Calculated properties

- amorphous InGaZnO₄ cooled from the melt at 3 K/ps, In atom (bonded to 5 O; 3.30 Å from the defect) at interstitial H (charge +1; as a hydroxyl; nearest metals Ga at 2.5 Å, Zn at 2.7 Å, Zn at 2.7 Å, In at 2.8 Å and Zn at 2.8 Å): r²SCAN (remark: such values missed their lab check, which had only other elements; a learned potential made the glass) ¹¹⁵In C_Q 139 MHz, quadrupolar asymmetry parameter η_Q 0.87